Simulation summary

Compound  Symmetry  Theory  Bulk modulus [GPa]
LaLuO3  P3m1  DFT-PBEsol  137